Within DFT (r2SCAN), orthorhombic copper magnesium scandium selenide CuMgScSe3 (space group Cmcm) is found to have a mean Cu Bader volume of 13.4 Å³, a mean Mg Bader volume of 6.8 Å³, a mean Sc Bader volume of 10.8 Å³ and a mean Se Bader volume of 30.1 Å³.

tetragonal yttrium titanium nickel germanide Y2TiNi3Ge4 (space group P-4m2) was studied in DFT (r2SCAN), where its mean Y Bader volume equals 15.2 Å³, its mean Ti Bader volume equals 11.3 Å³, its mean Ni Bader volume equals 15.4 Å³ and its mean Ge Bader volume equals 19.6 Å³.

Within DFT (r2SCAN), TbAu2In (space group Fm-3m) is found to have a mean Tb Bader volume of 15.9 Å³, a mean Au Bader volume of 24.5 Å³ and a mean In Bader volume of 19.2 Å³.

orthorhombic iridium tantalum silicide Ir2TaSi (space group Cmcm) was studied in DFT (r2SCAN), where its mean Ir Bader volume equals 18.8 Å³, its mean Ta Bader volume equals 12.8 Å³ and its mean Si Bader volume equals 8.5 Å³.

Within DFT (r2SCAN), tetragonal intermetallic Sc3Rh2Zn (space group P4/mmm) is found to have a mean Sc Bader volume of 10.8 Å³, a mean Rh Bader volume of 24.1 Å³ and a mean Zn Bader volume of 22.6 Å³.

Within r2SCAN+rVV10, monoclinic sodium thallium silver chloride Na2Tl3AgCl6 (space group C2/m) is found to have a mean Na Bader volume of 9.2 Å³, a mean Tl Bader volume of 30.1 Å³, a mean Ag Bader volume of 20.0 Å³ and a mean Cl Bader volume of 30.6 Å³.

Within r2SCAN+U, trigonal iron tin iridium oxide FeSnIrO6 (space group P-31c) is found to have a mean Fe Bader volume of 8.1 Å³, a mean Sn Bader volume of 9.9 Å³, a mean Ir Bader volume of 11.2 Å³ and a mean O Bader volume of 11.7 Å³.

hexagonal vanadium platinum carbide V2PtC (space group P63/mmc) was studied in DFT (r2SCAN), where its mean V Bader volume equals 8.6 Å³, its mean Pt Bader volume equals 19.5 Å³ and its mean C Bader volume equals 10.2 Å³.

C5H7I3N2 (space group P-1) was studied in r2SCAN+rVV10, where its mean C Bader volume equals 10.4 Å³, its mean H Bader volume equals 5.1 Å³, its mean N Bader volume equals 15.7 Å³ and its mean I Bader volume equals 48.9 Å³.

Within DFT (r2SCAN), orthorhombic intermetallic LaAu5Ga3 (space group Cmcm) is found to have a mean La Bader volume of 23.7 Å³, a mean Au Bader volume of 23.3 Å³ and a mean Ga Bader volume of 14.0 Å³.

monoclinic ZnSeO3·H2O (space group P21/c) was studied in r2SCAN+rVV10, where its mean Zn Bader volume equals 8.9 Å³, its mean H Bader volume equals 1.7 Å³, its mean Se Bader volume equals 15.6 Å³ and its mean O Bader volume equals 14.3 Å³.

tetragonal lanthanum copper zinc germanide LaCuZnGe2 (space group I-4m2) was studied in DFT (r2SCAN), where its mean La Bader volume equals 22.1 Å³, its mean Cu Bader volume equals 15.2 Å³, its mean Zn Bader volume equals 14.8 Å³ and its mean Ge Bader volume equals 21.0 Å³.